{"formula": "TiNF", "sg": "Pmmn", "xc": "a photodiode's simulation (drift-diffusion, with HSE06's gap and carriers and r²SCAN+rVV10's spectrum)", "QE (λ = 850 nm) [%]": 0.00}